formula  space group  case  functional  remark  result
In2AlTeSe2  Cm  -  DFT (LDA)  -  direction-averaged hole mass mh (harmonic mean) 0.234 m_0
La4AlSiNO8  P21/c  -  MACE-MPA-0 (machine-learned potential)  without LO-TO splitting  highest phonon wavenumber at q = 0 (without LO–TO splitting) 1018 1/cm
CsAlS2  C2/c  keeping the CsAlSe2 lattice  DFT-PBEsol  -  Debye temperature (elastic) 148.3 K
Sn2GeC5  Imm2  -  DFT (r2SCAN)  -  enthalpy of formation 1.00 eV atom⁻¹
Ta4RhNi  I422  -  MACE-MPA-0 (machine-learned potential)  -  minimum optical phonon frequency ω_min at the Γ point (imaginary modes negative) 61.79 1/cm
CBr4N2S3  Pna21  3 GPa  optB88-vdW  -  effective mass of electrons 3.08 m_0
CrRh2Te4  C2/m  biaxially strained by -2% in the (100) plane  PBEsol+DMFT  -  largest lasting magnetic moment of any d shell in the paramagnetic regime 3.289 Bohr magnetons; largest instantaneous d-shell magnetic moment 3.539 Bohr magnetons
Pb2SnNb3O9  Cmmm  -  DFT-PBEsol  -  reflectance at 589 nm 24.73 %; index of refraction at 589 nm 0.560; k (589 nm) 0.737; index of refraction at 193 nm 1.680; k (193 nm) 2.062
SnSi5N8  Pm  -  hybrid DFT (HSE06)  -  strong-absorption edge at α = 10 × 10⁴ cm⁻¹ 5.900 eV; reflectance at 589 nm 10.96 %; index of refraction at 589 nm 1.990; k (589 nm) 0.000; index of refraction at 193 nm 2.426; k (193 nm) 0.245
WFeIr2  P4/mmm  on the lattice of NbFeIr2  MACE-MPA-0 (machine-learned potential)  -  bulk modulus B 246 GPa
Mg2CuAlS4  I-42m  -  DFT-PBEsol  -  enthalpy of formation -1.12 eV atom⁻¹
YFeIn5  P4/mmm  -  AM05  doubtful: it includes the strain energy of another functional's geometry  enthalpy of formation -0.24 eV atom⁻¹